Computed values

orthorhombic Mn1 O5 Sr2 Tl1 (Ima2, No. 46) was studied in r²SCAN+U, where its density equals 6.83 g/cm3 and its signed distance to the hull of all other phases (positive above) equals 31 meV/atom.
Nb6Mn16Si7 (Fm-3m) was studied in DFT-r2SCAN, where its density equals 7.01 g/cm3, its signed distance to the hull of all other phases (positive above) equals 112 meV/atom, its atomization energy per atom equals 4.54 eV/atom and its DOS at E_F equals 0.54 per eV per atom.
Experimentally, GeSe (Pnma) has a density of 5.6 g/cm³ and a cohesive energy of 642 kJ/mol (heats of formation). rhombohedral GeSe (R3m) was studied in r²SCAN+rVV10, where its density equals 5.49 g/cm3, its signed distance to the hull of all other phases (positive above) equals 53 meV/atom and its atomization energy per atom equals 3.57 eV/atom.
In the lab, V2O5 (Pmmn) shows a density of 3.36 g/cm³ (293 K) and a cohesive energy of 5.6292 eV per atom (0 K). monoclinic divanadium pentoxide (P2_1/m, No. 11) was studied in r²SCAN+rVV10, where its density equals 3.35 g/cm3, its signed distance to the hull of all other phases (positive above) equals 34 meV/atom and its atomization energy per atom equals 5.90 eV/atom.
Measurements on LiMn2O4 (spinel, Fd-3m) find a density of 4.2 g/cm³. Within r²SCAN+U, trigonal lithium manganese(III,IV) oxide (P-3m1, No. 164) is found to have a density of 4.41 g/cm3.
Ra2ZnSi2O7 (P-421m) was studied in DFT-r2SCAN, where its density equals 5.95 g/cm3, its signed distance to the hull of all other phases (positive above) equals 18 meV/atom and its atomization energy per atom equals 5.73 eV/atom.
Within r²SCAN+U, KCrF3 (I4/mcm) is found to have a density of 3.35 g/cm3 and a signed distance to the hull of all other phases (positive above) of 41 meV/atom.
triclinic Br1 Cl5 Rb3 Sb1 (P1, No. 1) (spin-paired calculation) was studied in r²SCAN+rVV10, where its density equals 3.00 g/cm3 and its atomization energy per atom equals 3.07 eV/atom.